When the reaction [C8H20NSi]* + Hf(NMe2)4 → NMe2* + [C8H20NSi]Hf(NMe2)3* (Hf(NMe2)4 = tetrakis(dimethylamido)hafnium) at a full inhibitor layer of butyl(dimethylamino)dimethylsilane (bound by SiMe2(nBu)(NMe2) → SiC8H20N* + ½ H2; 1.3 per nm²) on pristine Cu(111) (1.48 nm² cell, gas at 10 Pa) is calculated with transition-state theory on r2SCAN+rVV10 (remark: not checked against measurements; from a constrained structure, not a true saddle; the product can fall back, so it assumes a further step that takes 1 s; with estimated vibrations), the log10 of the net rate per site in s⁻¹ at 150 °C, ignoring competing reactions is -22.3, the log10 of the net rate per site in s⁻¹ at 250 °C, ignoring competing reactions is -21.5 and the log10 of the net rate per site in s⁻¹ at 350 °C, ignoring competing reactions is -21.0.
When HfCl4 adsorbed on bare Ru(0001) (coverage 0.99 per nm², intact) is calculated with r2SCAN+rVV10, the adsorbate charge state from Bader charge analysis (net charge, electron gain negative) is -0.32 e and the change in surface work function due to the adsorbate is 0.16 eV.
When an O atom (bonded to 1 In and 2 Ga; 2.62 Å from the defect) at an O vacancy (charge 0; the missing O was bonded to 1 In, 2 Ga and 1 Zn; nearest metals Zn at 1.5 Å, Ga at 1.7 Å, Ga at 2.3 Å, In at 2.4 Å and Ga at 3.7 Å) in amorphous InGaZnO4 with a low mass density of 5.53 g cm⁻³ is calculated with DFT (r2SCAN) (remark: not checked against measurements; a learned potential made the glass; with the core hole its sign may differ), the O 1s binding energy shift without final-state effects, relative to the O average in the defect-free film is 0.25 eV and the initial-state oxygen 1s core-electron binding energy minus that of the same atom without the defect is 0.04 eV.
We ran transition-state theory on optB88-vdW//r2SCAN+rVV10 on the reaction [CH2O3S]H* + RuO4 → [CH2O3S]ORuO2(OH)* at a full inhibitor layer of methanesulfonic acid (bound by MeSO3H + OH* → CH3SO3* + H2O; 0.7 per nm²) on methylated a-SiO2 slab modeling SiOCH, bearing 2.8 Si-CH3 groups and 1.4 OH groups per nm² (1.45 nm² cell, gas at 10 Pa) (remark: not checked against measurements; an unconfirmed saddle; one patch of a glass that a learned potential made; the slab may have a lower form; with estimated vibrations) and found that its log10 of the net rate per site in s⁻¹ at 150 °C, ignoring competing reactions is -12.1, its log10 of the net rate per site in s⁻¹ at 250 °C, ignoring competing reactions is -9.8 and its log10 of the net rate per site in s⁻¹ at 350 °C, ignoring competing reactions is -8.6.
We ran PBE0-D3(BJ)//ωB97X-D3(BJ) on the removal of CO from gaseous Fe(C2H4)(CO)3 to leave Fe(C2H4)(CO)2 (remark: not checked against measurements; a ground state's spin is unsure) and found that its BDE at 0 K is 1.18 eV.
We ran DFT (r2SCAN) on an O atom (bonded to 1 In and 3 Zn; 3.05 Å from the defect) at an O vacancy holding two H (charge +2; as one H on metal and a hydroxyl; the missing O was bonded to 1 In and 3 Zn; nearest metals Zn at 2.0 Å, Zn at 2.3 Å, Zn at 2.4 Å, In at 2.4 Å and Zn at 3.2 Å) in In-Zn-O in the amorphous phase (In:Zn at. ratio 1:3) (remark: not checked against measurements; a learned potential made the glass; without the cell's charged background, about 0.2 eV higher per unit of positive charge; with the core hole its sign may differ) and found that its O 1s binding energy shift without final-state effects, relative to the O average in the defect-free film is 0.44 eV and its initial-state oxygen 1s core-electron binding energy minus that of the same atom without the defect is 0.23 eV.
When the reaction Al(CH3CH(CH2)CH3)3I* → Al(CH3CH(CH2)CH3)2I* + CH3CH(CH2)CH3* on Al-terminated Al3Ti(110) is calculated with harmonic transition-state theory on r2SCAN+rVV10//rev-vdW-DF2 (remark: the same calculation in rev-vdW-DF2 missed its lab check on barriers), the lg(k_fwd/s⁻¹) at 200 °C is 1.9, the lg(k_fwd/s⁻¹) at 300 °C is 3.6, the lg(k_fwd/s⁻¹) at 400 °C is 4.8 and the lg(k_rev/s⁻¹) at 300 °C, site-normalised, unit coverages is 0.0.
We ran DFT (r2SCAN) on a freestanding 0.91 nm thick membrane with (110) surface orientation, made of MoSi2 [I4/mmm] (4 atomic layers, 300 K, current along [1-10]) (remark: not checked against measurements) and found that its G_ball/W is 5.38 G₀/nm, its ballistic electrical conductance divided by cross-section area is 0.460 ×10¹⁵ S/m², its ballistic conductance per unit area relative to bulk is 4.09 and its electrical conductivity normalized to the bulk value for the same constant relaxation time is 3.33.
When Cl-doped amorphous Ga-Zn-O (one Cl_O, Ga:Zn = 2:1) (at an O site originally bonded to Ga at 1.86 Å, Ga at 1.92 Å, Ga at 2.02 Å) is calculated with HSE06 (relaxed in HSE06) (remark: a learned potential made the glass; not checked against measurements; one site in one model), the (−1/+1) level's depth below the conduction band minimum is -0.01 eV.
We ran r2SCAN with half a core hole on an O atom (neighbours Ga at 1.84 Å (which has 4 O), Zn at 1.95 Å (5 O), Zn at 2.04 Å (4 O), In at 2.15 Å (6 O)) in amorphous 3:1:2 indium-gallium-zinc oxide (defect-free, quenched sample 2, rearranged to a lower form, 1 eV broadening, energy scale calibrated to ZnO's measured peak) (remark: not checked against measurements; a learned potential made the glass) and found that its O K-edge absorption intensity at the top of peak 1 of 4 (as a cross section) is 1.28 Mb, its O K-edge XANES peak height (absolute cross section, 2nd of 4 peaks) is 0.89 Mb, its O K-edge XANES intensity at the top of peak 3 of 4 (as a cross section) is 0.84 Mb and its cross section at the 4th of 4 maxima in the O K-edge XANES is 0.60 Mb.
When the Zn interstitial in MgO (charge +2, no free-carrier scattering) is calculated with PBEsol (partly with r2SCAN force constants) + T-matrix and Boltzmann transport (remark: the same calculation in r2SCAN missed its lab check on dopants that give free carriers; the defect's scattering is probably a little low), the critical defect density nc for a 10% loss of lattice thermal conductivity (LTC) at 300 K is 1e+19 cm^-3 and the critical defect density nc for a 50% loss of lattice thermal conductivity (LTC) at 300 K is 1.5e+20 cm^-3.
When dissociative ionization of gas-phase CrO2F by electron impact to give CrO2⁺ + F + 2e⁻ is calculated with B2GP-PLYP-D3(BJ)//ωB97X-D3(BJ) (remark: not checked against measurements; the double hybrid and the other functionals disagree; spin-contaminated), the thermochemical threshold Eth(0 K) is 12.02 eV.
We ran HSE06 on r2SCAN geometries on an O atom (bonded to 3 Ga; 3.39 Å from the defect) (the lower in coupling of 2 such) at an O vacancy (charge 0; the missing O was bonded to 3 Ga; nearest metals Ga at 1.7 Å, Ga at 1.9 Å, Ga at 3.1 Å, Ga at 3.2 Å and Ga at 3.7 Å) in amorphous Ga2O3 (remark: such values missed their lab check; a learned potential made the glass; includes a lasting rearrangement of the glass) and found that its oxygen-17 quadrupolar coupling C_Q is 5.07 MHz.
When the reaction of adsorbed Ta(NH2)Cl2 with adsorbed H to form adsorbed Ta(NH2)Cl and HCl on the N-terminated (10-11) surface of ε-TaN is calculated with rev-vdW-DF2 (remark: a much lower path may exist; the saddle is mainly another motion than the bond's breaking; a reactant or product has no intact minimum), the Ta–Cl distance in the transition state, breaking bond is 4.13 Å, the forming Cl-H bond distance at the TS is 1.31 Å, the imaginary frequency of the transition state (magnitude, rigid slab) is 183 cm-1, the q_Bader(ads) at the TS is 0.00 e and the ΔZPE‡ (forward) is -0.05 eV.
When a Ga atom (with a share of the trapped electrons; neighbours O at 1.85 and 1.86 Å; nearest metal In at 2.90 Å; 2.86 Å from the defect) at an O vacancy holding one H (charge -1; as H on metal; the missing O was bonded to 3 In; nearest metals In at 2.1 Å, In at 2.2 Å, In at 2.4 Å, Ga at 2.9 Å and In at 3.5 Å) in amorphous In-Ga-Zn oxide (In:Ga:Zn = 10:1:1) is calculated with HSE06 on r2SCAN geometries (remark: such values missed their lab check; a learned potential made the glass; it may ionize in a larger cell; metals trap two of the electrons, and in HSE06 such forms are almost never as stable as charge +1; includes a lasting rearrangement of the glass), the ⁷¹Ga NMR quadrupolar coupling parameter C_Q is 53.3 MHz and the EFG tensor asymmetry is 0.04.
When SiMe3Cl adsorbed on amorphous Al2O3 with 7.2 F per nm² (coverage 0.90 per nm², intact) is calculated with rev-vdW-DF2//r2SCAN+rVV10 (remark: not checked against measurements; one small patch, and a learned potential made the glass; the surface is metastable, as it has a lower form), the adsorbate binding energy Eb (more negative = stronger binding) is -0.91 eV.
When the reaction Al(CH3)3* + RhCl(CO)2* → Al(CH3)3Cl* + Rh(CO)2* on Rh(111) is calculated with rev-vdW-DF2 (remark: this method missed its lab check; only an estimate, as no saddle converged; the top lies below the separated reactants or products), the reaction barrier referenced to the separately adsorbed reactants is 0.87 eV.
We ran r2SCAN-D4//ωB97X-D3(BJ) on the process TiS(g) + e⁻ → Ti(g) + S⁺(g) + 2e⁻ (remark: not checked against measurements; a ground state's spin is unsure) and found that its thermochemical threshold Eth(0 K) is 15.91 eV.
We ran DFT-PBEsol on Hf on Al's site paired with one Al vacancy in Al3Hf [I4/mmm] (D022 structure) (remark: the same calculation in r2SCAN missed its lab check on diffusion in compounds; its lowest form is Hf vacancy plus 2 × Hf on Al's site) and found that its migration barrier in the basal plane is 1.79 eV, its Q⊥c (formation plus migration), stoichiometric crystal at 300 °C is 4.42 eV, its saddle-point energy relative to the unreconstructed defect, in the basal plane is 1.28 eV, its migration barrier along c is 2.02 eV, its Ea of diffusion along [001], formation energy included, stoichiometric material at 300 °C is 4.65 eV and its migration barrier along the c axis relative to the lowest metastable state on the path is 1.52 eV.
When NiAs-type IrSn (r2SCAN structure) is calculated with DFT-PBEsol, the mean Fermi velocity vF is 8.91 ×10⁵ m/s.
We ran r2SCAN + transition-state theory with a kT/h prefactor on an O vacancy near the interface of HfSiO4 on Si(001) (0.4 Å into the amorphous HfSiO4 from interface 1, the upper (001) face of Si against HfSiO4, total charge +1, reaction: H in the O vacancy → the vacancy + H on a nearby anion) (remark: one path at one site in one model; not checked against measurements) and found that its common logarithm of the forward rate coefficient in s⁻¹, with zero-point correction, at 125 °C is -10.4 and its common logarithm of the forward rate coefficient in s⁻¹, with zero-point correction, at 400 °C is -0.6.
When the gas-phase ion-pair formation e⁻ + ZrF2(NMe2) → ZrF(NMe2)⁺ + F⁻ + e⁻ is calculated with B2GP-PLYP-D3(BJ)//ωB97X-D3(BJ) (remark: not checked against measurements), the thermochemical threshold Eth(0 K) is 9.70 eV.
When Mn substituting for Ru at the Σ3 (112)[1-10] symmetric tilt grain boundary in CsCl-type RuAl (2.29 solute atoms per nm²) is calculated with LDA + Landauer transport (remark: the same calculation in r2SCAN missed its lab check on pure metals' clean boundaries; what a magnetic solute adds depends strongly on the functional; may not be converged), the spin-up areal resistance is 1.76 fΩ m² and the spin-down specific resistance is 1.86 fΩ m².
When the reaction H(g) + Cl* → HCl(g) (abstraction by a radical) at a surface Ge atom on chlorine-covered germanium (001) 2×1 surface (2.56 nm² cell) is calculated with transition-state theory on RPBE//r2SCAN+rVV10 (remark: r2SCAN+rVV10 missed its lab check on barriers), the base-10 logarithm of the per-site rate (s⁻¹, per free site) of barrier crossing from the gas at 1 Torr and 300 °C is 4.8, the base-10 logarithm of the per-site rate (s⁻¹, per free site) of barrier crossing from the gas at 1 Torr and 400 °C is 5.0 and the base-10 logarithm of the per-site rate (s⁻¹, per free site) of barrier crossing from the gas at 1 Torr and 500 °C is 5.2.
When a neutral He atom interacting with a neutral B atom in vacuum (lowest electronic state found, spin-unrestricted) is calculated with scalar-relativistic r2SCAN, the ⟨S^2⟩ at 0.25 Å separation is 0.76, the ⟨S^2⟩ at 0.3 Å separation is 3.75, the ⟨S^2⟩ at 0.35 Å separation is 3.75, the ⟨S^2⟩ at 0.4 Å separation is 3.75, the ⟨S^2⟩ at 0.45 Å separation is 3.75 and the ⟨S^2⟩ at 0.5 Å separation is 3.75.
When Al3CuLa [I4mm] (r2SCAN structure) is calculated with LAK, the ρ₀λ product along a (constant mean free path approximation) is 18.9 ×10⁻¹⁶ Ω m², the ρλ along the c axis at constant λ is 23.7 ×10⁻¹⁶ Ω m² and the ratio λ/⟨σ⟩ of mean free path to direction-averaged conductivity (constant λ) is 20.2 ×10⁻¹⁶ Ω m².
When the bcc Mo(110) / δ-Ni2Si(010) junction (listed from the bottom up, matched at 9:2 surface cells, strained by up to 2.4%, each crystal's close-packed rows turned from the last one's by 6°) is calculated with PBEsol + Landauer transport (remark: the same calculation in r2SCAN missed its lab check on sharp joins of pure metals; an idealized interface), the area-normalized resistance is 1.76 fΩ m², the mean electron reflectance for upward incidence from the lower Mo is 70.2 %, the ⟨R⟩ from the top Ni2Si side is 51.6 % and the area-normalised Landauer conductance, G/A is 0.3461 ×10¹⁵ S/m².
We ran DFT (r2SCAN) on P42/nmc-phase Hf0.25Zr0.75O2 with 6.25% O-site vacancies left uncompensated (stress-free, one quasi-random Zr24Hf8O60 cell) (remark: not checked against measurements) and found that its average high-frequency dielectric constant ε∞ is 5.92.
We ran HSE06 (partly with r2SCAN force constants) + T-matrix and Boltzmann transport on a Ga substitutional on C in beta-CSi (charge +2, 3 unpaired electrons, no free-carrier scattering, 1e20 defects/cm³) (remark: the same calculation in r2SCAN missed its lab check on dopants that give free carriers; leaves out scattering by the defect's spin or reorientation; may not be converged in the phonon mesh; from a small supercell, whose images affect the defect strongly) and found that its κ_lat at 300 K with the defects modeled as pure mass disorder is 251 W/m-K.
When MoO2Cl2 adsorbed on a full inhibitor layer of trichloro(propyl)silane (bound by Si(nPr)Cl3 → SiC3H7* + 3 Cl*; 2.0 per nm²) on bare Mo(110) (1.54 nm² cell) is calculated with optB88-vdW//r2SCAN+rVV10 (remark: not checked against measurements; it binds more strongly between the inhibitors), the E_ads of the molecule (negative = bound) is -0.71 eV.
When Hg3Y [P63/mmc] (r2SCAN structure) is calculated with HSE06 + Boltzmann transport with a constant relaxation time (remark: the same calculation in r2SCAN missed its lab check on Hall coefficients for a constant mean free path; the mean Hall coefficient's sign depends on the scattering that is assumed), the ordinary RH (B ∥ a, B → 0, 295 K) is -1.42 ×10⁻¹⁰ m³/C, the normal Hall coefficient at 295 K in a weak magnetic field parallel to c (negative for n-type conduction) is -0.135 ×10⁻¹⁰ m³/C and the ordinary Hall effect (OHE) coefficient averaged over orientations at 295 K (weak field, negative for electrons) is -0.989 ×10⁻¹⁰ m³/C.
When the complex formed by the H interstitial and an Al substitutional on Si in beta-N4Si3 [P63/m] (charge 0, C1 symmetry, local vibrational mode: the highest of 5, mainly a stretch of N-H) is calculated with PBEsol at r2SCAN's lattice (remark: rough, as the stretch pulls hard on its neighbours), the ν_harm is 2458 cm-1.